Computed values

According to r2SCAN, TiVN [P4/nmm] has a phonon-limited resistivity at 300 K along the best direction in r2SCAN of 14.09 μΩ cm, a ratio of the highest to the lowest resistivity by direction in r2SCAN of 1.54, a phonon-limited resistivity at 77 K by Ziman's formula in r2SCAN of 0.97 μΩ cm, a rise of the phonon-limited resistivity with temperature at 300 K in r2SCAN of 0.452 % per K, a Drude lifetime of the electrons at 300 K in r2SCAN of 13.2 fs and a plasma energy in r2SCAN of 4.81 eV. According to r2SCAN, YCoAl2 [Cmcm] has a phonon-limited resistivity at 300 K along the best direction in r2SCAN of 26.07 μΩ cm, a ratio of the highest to the lowest resistivity by direction in r2SCAN of 2.58, a phonon-limited resistivity at 77 K by Ziman's formula in r2SCAN of 4.93 μΩ cm, a rise of the phonon-limited resistivity with temperature at 300 K in r2SCAN of 0.375 % per K, a Drude lifetime of the electrons at 300 K in r2SCAN of 9.9 fs and a plasma energy in r2SCAN of 3.69 eV.